First-principles data

r2SCAN+U run on rhombohedral Ca4NiO6 in R-3c, temp. 300 K finished: median phonon mean free path for heat conduction = 16 nm, thermal-conductivity-weighted median phonon group velocity = 3.8 km/s, median phonon scattering time for heat-carrying modes = 4.1 ps